## gaseous AsH2(hmds), name: (bis(trimethylsilyl)amino)arsine
ωB97X-D3(BJ) results
As–H distance (center to ligand): 1.526 Å
distance between the arsenic and nitrogen atoms: 1.848 Å
H–As–H valence angle: 92 degrees
smallest angle subtended at arsenic by its hydrogen and nitrogen neighbours: 98 degrees
widest H–As–N angle: 99 degrees

## gaseous AsH(OiPr)2, name: diisopropoxyarsine
ωB97X-D3(BJ) results
As–H distance (center to ligand): 1.532 Å
shortest As–O bond length (central atom to ligand): 1.773 Å
longest center-to-ligand As–O distance: 1.783 Å
smallest angle subtended at arsenic by its hydrogen and oxygen neighbours: 91 degrees
widest H–As–O angle: 97 degrees
O–As–O valence angle: 102 degrees